Simulation summary

PET-OMAD-S (machine-learned potential) gives Al3Ga2InAs4Sb2 (space group Cm) (uniaxial strain ε = +1.5% along [100]) an energy relative to the unstrained structure of 1.418 meV atom⁻¹ and a tension-positive uniaxial stress of 1.171 GPa.
DFT (PBEsol) gives orthorhombic VInO4 (ε = +1.6% along [100], all other strain components zero) an energy relative to the unstrained structure of 2.151 meV atom⁻¹ and a tension-positive uniaxial stress of 3.152 GPa.
MACE-MPA-0 (machine-learned potential) predicts that the Ta-Pt compound TaPt (space group Pmma) (ε = +2% along [001], all other strain components zero) has an energy relative to the unstrained structure of 7.773 meV atom⁻¹ and a tension-positive uniaxial stress of 7.281 GPa.
OFR2 predicts that YHOSe (space group P21/m) (-4.5% biaxial strain parallel to (001)) has an energy relative to the unstrained structure of 30.43 meV atom⁻¹ and a mean biaxial stress (tension positive) of -6.652 GPa.
MACE-MPA-0+D3(BJ) (machine-learned potential) gives AlNbO4 (aluminum niobium oxide) (space group Cmmm) (+1% biaxial strain parallel to (100)) an energy relative to the unstrained structure of 3.420 meV atom⁻¹ and a mean biaxial stress (tension positive) of 5.098 GPa.
mBEEF predicts that Ca2NI (space group P63/mmc) (+1% biaxial strain parallel to (10-10)) has an energy relative to the unstrained structure of 1.443 meV atom⁻¹ and a mean biaxial stress (tension positive) of 1.078 GPa.
r2SCAN meta-GGA predicts that ordered Ba0.5Sr0.25Ca0.25O (space group P2/m) (applied [100]–[010] shear of +3.6%) has an energy relative to the unstrained structure of 3.242 meV atom⁻¹ and a shearing stress of 1.580 GPa.
vdW-DF2 gives TaAs (tantalum arsenide) (space group I41md) (applied [001]–[110] shear of +3%) an energy relative to the unstrained structure of 3.569 meV atom⁻¹ and a shearing stress of 2.046 GPa.
DFT (PBEsol) predicts that SnCdCuAgSeS3 (space group P1) (+1.5% biaxial strain parallel to (010)) has an energy relative to the unstrained structure of 2.333 meV atom⁻¹ and a mean biaxial stress (tension positive) of 1.083 GPa.
DFT (PBEsol) gives K2SrSnTe4 (potassium strontium tin telluride) (space group I-42m) (ε = +1.5% along [100], all other strain components zero) an energy relative to the unstrained structure of 0.757 meV atom⁻¹ and a tension-positive uniaxial stress of 0.453 GPa.
mBEEF gives ordered Ga0.75Al0.25P0.25As0.75 (space group Pmm2) (+1.5% biaxial strain parallel to (001)) (remark: doubtful: the cell may not be fully relaxed) an energy relative to the unstrained structure of 5.514 meV atom⁻¹ and a mean biaxial stress (tension positive) of 2.605 GPa.
EAM (force field) predicts that NiAgCu3 (space group Imm2) (-3% biaxial strain in the (001) plane) has an energy relative to the unstrained structure of 8.271 meV atom⁻¹ and a mean biaxial stress (tension positive) of -3.141 GPa.